DFT results

Q: What does DFT (LDA) give for Ca5ZnIn4(110) (No. 123) (10.7 Å slab) (remark: doubtful: it includes the strain energy of another functional's geometry)?
A: The E_surf is 0.88 J/m^2.

Q: What does DFT-HSE06 give for HoPd2Si2 (No. 139)?
A: The D(E) averaged from about 0.2 eV below to about 0.2 eV above EF is 0.383 states/eV per atom, the spin polarization ratio near the Fermi energy is -6.27 % and the largest local spin magnetic moment μ_spin is 4.039 μ_B.
As measured, it has an ordered moment of 7.7 μB (for Ho).

Q: What does DFT-PBEsol give for a neutral nickel vacancy (12-fold site) in Ni2Ge (No. 189) (supercell of 27 atoms)?
A: The D(E) averaged from about 0.4 eV below to about 0.4 eV above EF is 0.504 states/eV per atom.

Q: What does DFT-HSE06 give for a neutral F interstitial in Mg2CdZn4O7 (Cm) (28-atom cell)?
A: The calculated widest gap in the density of states around EF is 2.507 eV, the calculated HOMO-LUMO energy gap ΔEHL is 0.000 eV, the total magnetization of the cell is 1 μ_B and the largest local spin magnetic moment μ_spin is 0.222 μ_B.

Q: What does DFT (LDA) give for CaGa4(100) (No. 139) (10.8 Å slab)?
A: The E_vac − EF is 4.14 eV.

Q: What does DFT-PBEsol give for a neutral sulfur vacancy (3-fold site) in RbPS3 (No. 71) (40-atom cell, chemical potentials of the pure elements)?
A: The E_f is 0.86 eV.

Q: What does DFT-PBEsol give for Rb2KAt3(11-20) (No. 164) (5.2 Å slab)?
A: The electron affinity is 2.10 eV.

Q: What does DFT-HSE06 give for Au12CuIn3 (No. 123)?
A: The D(E) averaged from about 0.4 eV below to about 0.4 eV above EF is 0.267 states/eV per atom.

Task: estimate the r2SCAN+D3(BJ) result for a two-dimensional crystal of MgPb2I6 (No. 12) (1 layer thick).
Answer: E_form -1.08 eV per atom

Task: estimate the DFT-HSE06 result for IrPd2Te6(10-10) (No. 162) (12.3 Å slab) (remark: doubtful: it includes the strain energy of another functional's geometry).
Answer: E_surf 0.59 J/m^2

Q: What does DFT-r2SCAN give for ScVSb (No. 62)?
A: The E_form is -0.61 eV per atom.

Task: estimate the HISS result for Co3Pt2Ni4(100) (No. 12) (11.4 Å slab) (remark: doubtful: it includes the strain energy of another functional's geometry).
Answer: E_surf 1.47 J/m^2